First-principles data

crystal  system  method  remark  initial-state O 1s binding-energy shift (relative to its element's mean in the defect-free film) [eV]  initial-state O 1s binding-energy shift (relative to the same atom without the defect) [eV]
amorphous In-Ga-O with In:Ga = 1:5  O atom (bonded to 3 Ga; 3.19 Å from the defect) at an O vacancy holding one H (charge +1; as H on metal; the missing O was bonded to 1 In and 2 Ga; nearest metals Ga at 1.6 Å, In at 2.3 Å, Ga at 2.7 Å, Ga at 2.9 Å and Ga at 3.2 Å)  r²SCAN  not checked against measurements; a learned potential made the glass; includes a lasting rearrangement of the glass; without the cell's charged background, about 0.2 eV higher per unit of positive charge; with the core hole its sign may differ  0.57  0.59
amorphous In-Ga-Zn oxide (In:Ga:Zn = 3:2:1)  O atom (bonded to 2 In, 1 Ga and 1 Zn; 2.85 Å from the defect) at an O vacancy (charge +2; the missing O was bonded to 1 In, 1 Ga and 1 Zn; nearest metals In at 2.2 Å, Ga at 2.5 Å, Zn at 2.7 Å, Zn at 2.7 Å and In at 3.5 Å)  r²SCAN  not checked against measurements; a learned potential made the glass; without the cell's charged background, about 0.2 eV higher per unit of positive charge; with the core hole its sign may differ  0.38  0.26
amorphous In-Ga-O with In:Ga = 1:2  O atom (bonded to 1 In and 3 Ga; 2.52 Å from the defect) at an O vacancy holding two H (charge +2; as one H on metal and a hydroxyl; the missing O was bonded to 1 In and 2 Ga; nearest metals Ga at 1.9 Å, In at 2.2 Å, Ga at 2.5 Å, Ga at 2.8 Å and Ga at 3.6 Å)  r²SCAN  not checked against measurements; a learned potential made the glass; without the cell's charged background, about 0.2 eV higher per unit of positive charge; with the core hole its sign may differ  0.36  0.30
amorphous multicomponent oxide with In, Ga and Zn cations in a mole ratio of 1:1:4  O atom (bonded to 4 Zn; 3.45 Å from the defect) at an O vacancy (charge 0; the missing O was bonded to 1 Ga and 2 Zn; nearest metals Ga at 1.5 Å, Zn at 1.7 Å, Zn at 2.2 Å, Zn at 3.1 Å and Zn at 3.2 Å)  r²SCAN  not checked against measurements; a learned potential made the glass; with the core hole its sign may differ  -0.02  -0.10
amorphous Ga-Zn-O with Ga:Zn = 1:2  O atom (bonded to 1 Ga and 3 Zn; to 1 Ga and 2 Zn without the defect; 2.42 Å from the defect) at an O vacancy (charge +2; the missing O was bonded to 2 Ga and 2 Zn; nearest metals Zn at 2.1 Å, Ga at 2.2 Å, Ga at 2.5 Å, Zn at 2.6 Å and Zn at 3.1 Å)  r²SCAN  not checked against measurements; a learned potential made the glass; includes a lasting rearrangement of the glass; without the cell's charged background, about 0.2 eV higher per unit of positive charge; with the core hole its sign may differ  0.42  0.50
amorphous In-Zn-O with In:Zn = 1:2  O atom (bonded to 2 In and 2 Zn; 2.97 Å from the defect) at an O vacancy (charge +2; the missing O was bonded to 2 In and 2 Zn; nearest metals Zn at 2.1 Å, Zn at 2.3 Å, In at 2.4 Å, In at 2.4 Å and Zn at 2.8 Å)  r²SCAN  not checked against measurements; a learned potential made the glass; includes a lasting rearrangement of the glass; without the cell's charged background, about 0.2 eV higher per unit of positive charge; with the core hole its sign may differ  0.11  0.25
amorphous In-Zn-O with In:Zn = 2:1  O atom (bonded to 2 In and 2 Zn; 3.15 Å from the defect) at interstitial H (charge -1; as H on metal; nearest metals In at 1.8 Å, In at 1.9 Å, Zn at 2.6 Å, In at 3.2 Å and Zn at 3.5 Å)  r²SCAN  not checked against measurements; a learned potential made the glass; usually not the lowest form at this charge; without the cell's charged background, about 0.2 eV higher per unit of positive charge; with the core hole its sign may differ  0.06  -0.13
a-Ga₂O₃  O atom (bonded to 3 Ga; 3.85 Å from the defect) at interstitial H (charge +1; as a hydroxyl; nearest metals Ga at 2.5 Å, Ga at 2.5 Å, Ga at 2.7 Å, Ga at 2.9 Å and Ga at 3.1 Å)  r²SCAN  not checked against measurements; a learned potential made the glass; without the cell's charged background, about 0.2 eV higher per unit of positive charge; with the core hole its sign may differ  0.44  0.20
amorphous In-Ga-O with In:Ga = 2:1  O atom (bonded to 1 In and 2 Ga; to 2 In and 2 Ga without the defect; 2.52 Å from the defect) at an O vacancy (charge +2; the missing O was bonded to 3 Ga; nearest metals Ga at 2.2 Å, Ga at 2.5 Å, Ga at 2.6 Å, Ga at 2.8 Å and Ga at 3.1 Å)  r²SCAN  not checked against measurements; a learned potential made the glass; the structure isn't a minimum in HSE06; without the cell's charged background, about 0.2 eV higher per unit of positive charge; with the core hole its sign may differ  0.69  -0.16
amorphous Ga-Zn-O with Ga:Zn = 2:1  O atom (bonded to 3 Ga; 3.81 Å from the defect) at interstitial H (charge -1; as a hydroxyl; nearest metals Ga at 2.4 Å, Zn at 2.5 Å, Zn at 3.1 Å, Ga at 3.1 Å and Zn at 3.2 Å)  r²SCAN  not checked against measurements; a learned potential made the glass; it may ionize in a larger cell; metals trap two of the electrons; without the cell's charged background, about 0.2 eV higher per unit of positive charge; with the core hole its sign may differ  -0.07  -0.49
a-InGaZnO₄  O atom (bonded to 3 In and 1 Zn; 3.39 Å from the defect) at an O vacancy with one H 2.7 Å away (charge -1; as H on metal; the missing O was bonded to 1 In and 2 Zn; the metals nearest to the vacant site are Zn at 1.2 Å, Zn at 1.8 Å, In at 2.3 Å, Ga at 2.9 Å and Ga at 2.9 Å)  r²SCAN  not checked against measurements; a learned potential made the glass; metals trap two of the electrons, and in HSE06 such forms are almost never as stable as charge +1; without the cell's charged background, about 0.2 eV higher per unit of positive charge; with the core hole its sign may differ  0.12  0.00
amorphous Ga-Zn-O with Ga:Zn = 1:5  O atom (bonded to 1 Ga and 3 Zn; to 1 Ga and 2 Zn without the defect; 3.08 Å from the defect) at interstitial H (charge -1; as H on metal; nearest metals Zn at 1.5 Å, Zn at 2.0 Å, Zn at 2.7 Å, Zn at 2.8 Å and Zn at 3.0 Å)  r²SCAN  not checked against measurements; a learned potential made the glass; usually not the lowest form at this charge; without the cell's charged background, about 0.2 eV higher per unit of positive charge; with the core hole its sign may differ  -0.15  0.07
amorphous multicomponent oxide with In, Ga and Zn cations in a mole ratio of 4:1:1  O atom (bonded to 3 In; 2.99 Å from the defect) at an O vacancy with one H 3.5 Å away (charge -1; as H on metal; the missing O was bonded to 2 In and 1 Ga; the metals nearest to the vacant site are In at 1.7 Å, In at 1.8 Å, In at 2.1 Å, In at 3.0 Å and In at 3.6 Å)  r²SCAN  not checked against measurements; a learned potential made the glass; it may ionize in a larger cell; metals trap two of the electrons, and in HSE06 such forms are almost never as stable as charge +1; without the cell's charged background, about 0.2 eV higher per unit of positive charge; with the core hole its sign may differ  -0.51  -0.04
amorphous Ga-Zn-O with Ga:Zn = 1:1  O atom (bonded to 2 Ga and 2 Zn; 2.51 Å from the defect) at interstitial H (charge -1; as H on metal; nearest metals Zn at 1.7 Å, Ga at 1.8 Å, Zn at 2.6 Å, Ga at 2.7 Å and Zn at 2.7 Å)  r²SCAN  not checked against measurements; a learned potential made the glass; usually not the lowest form at this charge; without the cell's charged background, about 0.2 eV higher per unit of positive charge; with the core hole its sign may differ  0.75  -0.04
amorphous multicomponent oxide with In, Ga and Zn cations in a mole ratio of 1:1:2  O atom (bonded to 2 In and 2 Zn; to 2 In and 1 Zn without the defect; 3.90 Å from the defect) at interstitial H (charge +1; as a hydroxyl; nearest metals Zn at 2.4 Å, Zn at 2.6 Å, Zn at 2.8 Å, Ga at 2.9 Å and In at 3.0 Å)  r²SCAN  not checked against measurements; a learned potential made the glass; includes a lasting rearrangement of the glass; without the cell's charged background, about 0.2 eV higher per unit of positive charge; with the core hole its sign may differ  0.26  0.86
amorphous In-Ga-Zn oxide (In:Ga:Zn = 1:4:1)  O atom (bonded to 3 Ga; 2.85 Å from the defect) at an O vacancy (charge 0; the missing O was bonded to 1 In and 2 Ga; nearest metals Ga at 1.3 Å, In at 1.9 Å, Ga at 2.0 Å, Zn at 3.3 Å and Ga at 3.4 Å)  r²SCAN  not checked against measurements; a learned potential made the glass; with the core hole its sign may differ  0.23  -0.17
amorphous In-Ga-Zn oxide (In:Ga:Zn = 2:1:1)  O atom (bonded to 2 In and 1 Ga; 3.52 Å from the defect) at an O vacancy (charge +2; the missing O was bonded to 2 Ga and 1 Zn; nearest metals Ga at 1.8 Å, Zn at 1.9 Å, Ga at 2.7 Å, Ga at 2.7 Å and Ga at 3.4 Å)  r²SCAN  not checked against measurements; a learned potential made the glass; without the cell's charged background, about 0.2 eV higher per unit of positive charge; with the core hole its sign may differ  -0.01  -0.03
amorphous multicomponent oxide with In, Ga and Zn cations in a mole ratio of 5:1:6  O atom (bonded to 2 In and 2 Zn; 3.58 Å from the defect) at interstitial H (charge -1; as a hydroxyl; nearest metals Zn at 2.5 Å, Zn at 2.6 Å, Ga at 2.7 Å, In at 2.7 Å and In at 2.8 Å)  r²SCAN  not checked against measurements; a learned potential made the glass; it may ionize in a larger cell; metals trap two of the electrons, and in HSE06 such forms are almost never as stable as charge +1; includes a lasting rearrangement of the glass; without the cell's charged background, about 0.2 eV higher per unit of positive charge; with the core hole its sign may differ  0.30  -0.16
amorphous In-Zn-O with In:Zn = 5:1  O atom (bonded to 4 In; 2.55 Å from the defect) at an O vacancy holding two H (charge 0; as two H on metals; the missing O was bonded to 2 In and 1 Zn; nearest metals Zn at 1.9 Å, In at 2.2 Å, In at 2.4 Å, Zn at 3.2 Å and In at 3.4 Å)  r²SCAN  not checked against measurements; a learned potential made the glass; the structure isn't a minimum in HSE06; with the core hole its sign may differ  -0.12  -0.42
amorphous multicomponent oxide with In, Ga and Zn cations in a mole ratio of 2:1:2  O atom (bonded to 2 In and 2 Zn; 3.53 Å from the defect) at an O vacancy holding one H (charge +1; as H on metal; the missing O was bonded to 2 Ga and 1 Zn; nearest metals Ga at 1.7 Å, Zn at 2.1 Å, Ga at 2.8 Å, Zn at 2.9 Å and In at 3.4 Å)  r²SCAN  not checked against measurements; a learned potential made the glass; includes a lasting rearrangement of the glass; without the cell's charged background, about 0.2 eV higher per unit of positive charge; with the core hole its sign may differ  -0.60  0.02
amorphous Ga-Zn-O with Ga:Zn = 5:1  O atom (bonded to 3 Ga; 2.59 Å from the defect) at interstitial H (charge -1; as H on metal; nearest metals Ga at 1.6 Å, Ga at 1.7 Å, Ga at 2.8 Å, Ga at 3.0 Å and Ga at 3.1 Å)  r²SCAN  not checked against measurements; a learned potential made the glass; usually not the lowest form at this charge; without the cell's charged background, about 0.2 eV higher per unit of positive charge; with the core hole its sign may differ  -0.45  -0.42
amorphous multicomponent oxide with In, Ga and Zn cations in a mole ratio of 3:1:2  O atom (of a hydroxyl; neighbours Ga at 1.92 Å (which has 4 O), In at 2.24 Å (5 O), In at 2.27 Å (6 O); H at 1.041 Å; 1.04 Å from the defect) at interstitial H (charge -1; as a hydroxyl; nearest metals Ga at 2.3 Å, Zn at 2.5 Å, In at 2.6 Å, In at 2.8 Å and Zn at 2.8 Å)  r²SCAN  not checked against measurements; a learned potential made the glass; it may ionize in a larger cell; metals trap two of the electrons, and in HSE06 such forms are almost never as stable as charge +1; without the cell's charged background, about 0.2 eV higher per unit of positive charge; with the core hole its sign may differ  0.63  -0.07
amorphous In-Ga oxide (In:Ga = 3:1)  O atom (bonded to 3 In and 1 Ga; 3.54 Å from the defect) at interstitial H (charge +1; as a hydroxyl; nearest metals In at 2.6 Å, In at 2.6 Å, In at 2.6 Å, In at 2.8 Å and In at 3.2 Å)  r²SCAN  not checked against measurements; a learned potential made the glass; includes a lasting rearrangement of the glass; without the cell's charged background, about 0.2 eV higher per unit of positive charge; with the core hole its sign may differ  0.76  0.28
amorphous multicomponent oxide with In, Ga and Zn cations in a mole ratio of 1:3:6  O atom (bonded to 4 Zn; 2.91 Å from the defect) at an O vacancy holding two H (charge 0; as two H on metals; the missing O was bonded to 1 Ga and 3 Zn; nearest metals Ga at 1.6 Å, Zn at 2.1 Å, Zn at 2.2 Å, Zn at 2.7 Å and Zn at 3.4 Å)  r²SCAN  not checked against measurements; a learned potential made the glass; with the core hole its sign may differ  -0.38  0.00
a-In₂O₃  O atom (bonded to 4 In; 2.26 Å from the defect) at interstitial H (charge -1; as a hydroxyl; nearest metals In at 2.6 Å, In at 2.7 Å, In at 2.7 Å, In at 2.9 Å and In at 2.9 Å)  r²SCAN  not checked against measurements; a learned potential made the glass; metals trap two of the electrons, and in HSE06 such forms are almost never as stable as charge +1; includes a lasting rearrangement of the glass; without the cell's charged background, about 0.2 eV higher per unit of positive charge; with the core hole its sign may differ  -0.18  -0.24
amorphous multicomponent oxide with In, Ga and Zn cations in a mole ratio of 1:2:1  O atom (bonded to 3 Ga; 2.66 Å from the defect) at an O vacancy (charge +2; the missing O was bonded to 1 In, 1 Ga and 1 Zn; nearest metals Ga at 1.9 Å, Zn at 2.1 Å, In at 3.0 Å, In at 3.1 Å and In at 3.4 Å)  r²SCAN  not checked against measurements; a learned potential made the glass; the structure isn't a minimum in HSE06; includes a lasting rearrangement of the glass; without the cell's charged background, about 0.2 eV higher per unit of positive charge; with the core hole its sign may differ  1.23  0.15
amorphous multicomponent oxide with In, Ga and Zn cations in a mole ratio of 2:3:1  O atom (bonded to 2 In, 1 Ga and 1 Zn; 3.42 Å from the defect) at an O vacancy (charge 0; the missing O was bonded to 2 In and 1 Ga; nearest metals Ga at 1.5 Å, In at 2.4 Å, In at 2.5 Å, Zn at 2.9 Å and Ga at 2.9 Å)  r²SCAN  not checked against measurements; a learned potential made the glass; with the core hole its sign may differ  -0.57  -0.18
amorphous multicomponent oxide with In, Ga and Zn cations in a mole ratio of 3:1:1  O atom (bonded to 2 In and 2 Zn; 2.96 Å from the defect) at an O vacancy (charge 0; the missing O was bonded to 3 In and 1 Zn; nearest metals In at 2.0 Å, In at 2.1 Å, Zn at 2.5 Å, In at 2.7 Å and Zn at 2.9 Å)  r²SCAN  not checked against measurements; a learned potential made the glass; it may ionize in a larger cell; with the core hole its sign may differ  0.04  0.12
amorphous In-Zn-O with In:Zn = 1:5  O atom (neighbours Zn at 1.93 Å (which has 4 O), Zn at 1.95 Å (4 O), Zn at 1.99 Å (4 O), Zn at 2.04 Å (3 O); 2.34 Å from the defect) at an O vacancy holding one H (charge -1; as H on metal; the missing O was bonded to 1 In and 3 Zn; nearest metals Zn at 1.6 Å, Zn at 1.9 Å, In at 2.1 Å, Zn at 2.5 Å and Zn at 3.1 Å)  r²SCAN  not checked against measurements; a learned potential made the glass; it may ionize in a larger cell; metals trap two of the electrons, and in HSE06 such forms are almost never as stable as charge +1; without the cell's charged background, about 0.2 eV higher per unit of positive charge; with the core hole its sign may differ  -0.01  -0.39
amorphous multicomponent oxide with In, Ga and Zn cations in a mole ratio of 2:1:3  O atom (bonded to 2 In and 2 Zn; 3.08 Å from the defect) at interstitial H (charge -1; as H on metal; nearest metals In at 1.9 Å, In at 2.0 Å, In at 3.0 Å, Zn at 3.5 Å and Zn at 3.6 Å)  r²SCAN  not checked against measurements; a learned potential made the glass; usually not the lowest form at this charge; includes a lasting rearrangement of the glass; without the cell's charged background, about 0.2 eV higher per unit of positive charge; with the core hole its sign may differ  -0.13  -0.12
amorphous In-Zn-O with In:Zn = 1:3  O atom (neighbours Zn at 1.99 Å (which has 4 O), Zn at 2.00 Å (4 O), Zn at 2.06 Å (4 O), In at 2.20 Å (4 O); 2.74 Å from the defect) at an O vacancy (charge +2; the missing O was bonded to 1 In and 3 Zn; nearest metals Zn at 2.3 Å, Zn at 2.3 Å, Zn at 2.5 Å, In at 2.5 Å and Zn at 3.1 Å)  r²SCAN  not checked against measurements; a learned potential made the glass; includes a lasting rearrangement of the glass; without the cell's charged background, about 0.2 eV higher per unit of positive charge; with the core hole its sign may differ  0.52  0.46